According to PBEsol+D3(BJ), Ba3Cu6Si2Ge [C2/m] (remark: doubtful: it includes the strain energy of another functional's geometry) has a BaCu2Si–BaCu2Ge mixing energy (R-3m endmembers as reference) of 0.683 meV per atom.